DFT results

When BaAl2SiSe6 (P1, triclinic) (+2.4% biaxial strain in the (010) plane) is calculated with DFT (PBEsol), the energy relative to the unstrained cell is 4.915 meV/atom and the mean in-plane stress, positive in tension is 1.209 GPa.